Calculated properties

formula & symmetry & method & computed direct gap E$_g$^dir [eV] \\
\hline
orthorhombic barium orthosilicate & Pnma & HSE06 & 6.42 \\